Calculated properties

gaseous Ti(C10H18N2P)3 (C10H18N2P has SMILES CC(C)(C)c1n[n-]c(C(C)(C)C)p1), from the solid, SG P-1, 2 formula units in the primitive cell, crystallographic disorder modelled as ordered
functional: r²SCAN on an unrelaxed geometry taken from a crystal
ΔE(S = 1/2 → S = 3/2): 310 kJ/mol